Computed values

rev-vdW-DF2 run on interstitial C inside the layer in free-standing monolayer 2H-MoTe2 (remark: not checked against measurements) finished: formation energy when neutral (from graphite) = 2.50 eV
PBEsol on r2SCAN geometries run on tungsten disilicide (I4/mmm), Sn diffusion via vacancies, on Si's site, paired with a vacancy of Si (remark: not checked against measurements; may not be converged with the cell's size) finished: solute-vacancy binding energy (positive if they attract) = 0.50 eV
r2SCAN+rVV10 run on a shorted capacitor of wurtzite Al0.67Sc0.33N (0001) between Ir(110) electrodes, 8 cation planes thick, ordered alloy with zigzag chains of the rarer cation, fcc Ir strained to fit the film, abrupt single-domain model, at the interface that the polarization points toward (remark: not checked against measurements) finished: areal density of contacts from the film's N to the electrode's Ir = 6.0 per nm², shortest length of contacts from the film's N to the electrode's Ir = 2.28 Å, mean length of contacts from the film's N to the electrode's Ir = 2.38 Å, areal density of contacts from the film's Al to the electrode's Ir = 19.3 per nm², shortest length of contacts from the film's Al to the electrode's Ir = 2.47 Å, mean length of contacts from the film's Al to the electrode's Ir = 2.73 Å
r2SCAN on HSE06 geometries run on 4H-silicon carbide (P6₃mc), V_Si–Hᵢ pair, 4H polytype, charge 0, spin 3/2, on the hexagonal site of Si, about C3v symmetry (remark: a state with opposed spins is lower; not HSE06's ground state) finished: net spin on all the C atoms = 2.79 electrons, net spin on all the H atoms = 0.09 electrons, net spin on all the Si atoms = 0.12 electrons
HSE06 run on beta-lithium aluminide (Fd3̄m), r2SCAN structure finished: ballistic conductance per area (across the (001) plane) = 0.145 ×10¹⁵ S/m², ballistic conductance per area (across the (110) plane) = 0.145 ×10¹⁵ S/m², ballistic conductance per area (across the (111) plane) = 0.142 ×10¹⁵ S/m²
PBE0-D3(BJ)/SMD//B3LYP-D4 run on oxidation by aqueous HO₂⁻ of the Ge–Ge bond in germanium modeled as a Ge(OH)₃–GeH₃ cluster, 3 further explicit waters, etchant at 1 mol/L, multistep oxidation (remark: this method missed its lab check; the change with temperature is unreliable; ωB97M-V's barriers for Ge and SiGe are far above those from measured etch rates) finished: log10 of the Eyring rate per bond in s⁻¹ (80 °C, 1 mol/L of etchant) = 2.5
PBEsol run on layered hexagonal Al₀.₆₇Sc₀.₃₃N doped with 16.7 cat% Ga, held flat, stress-free, one quasi-random Al24Sc16Ga8N48 cell finished: lattice constant a = 3.440 Å, lattice constant c = 4.332 Å
rev-vdW-DF2 run on pseudomorphically strained Mo thin film on an adsorbate-free Ti-terminated TiN(111) substrate (remark: the same calculation in r2SCAN+rVV10 missed its lab check on wetting; the slab's magnetism may be an artefact) finished: energy per atom to add monolayer 1 from the unstrained bulk metal (negative if it wets) = 0.61 eV, energy per atom to add monolayer 2 from the unstrained bulk metal = -0.02 eV, energy per atom to add monolayer 3 from the unstrained bulk metal = 0.45 eV, change in surface energy from the first monolayer, against the bulk metal = 1.26 J/m², binding energy per atom of the first monolayer against free atoms (positive if bound) = 6.15 eV